Calculated properties

Nb2Mo5 [I4/mmm, tetragonal], +0.8% uniaxial strain parallel to [110] by HSE => N(E) within ~0.2 eV of E_F 0.399 states/eV per atom
V2AlC [R-3m] by GGA-PBEsol => N(E) within ~0.2 eV of E_F 0.821 states/eV per atom, average band velocity magnitude at E_F 2.468 10⁵ m/s, energy relative to the P63/mmc phase 89.51 meV/atom
La2Co2CSi2 [C2/m, monoclinic] by LDA => N(E) within ~0.2 eV of E_F 0.705 states/eV per atom
Mg2Fe3Ga [R-3m, rhombohedral] by PBEsol+SOC => N(E) within ~0.2 eV of E_F 0.913 states/eV per atom, largest atomic spin magnetic moment 2.051 μ_B, maximum on-site orbital magnetic moment (absolute value) 0.048 μ_B